{"formula": "WRh2Cu", "sg": "I4/mmm", "case": "(100) surface, 7.7 Å film", "xc": "PBEsol", "electron work function [eV]": 4.95}